Computed values

| crystal | symmetry | method | ΔEf [eV/atom] |
|---|---|---|---|
| MnAgGa2 | No. 123 | PBEsol | -0.06 |
| CaGa2SiO6 | No. 9 | r2SCAN | -2.67 |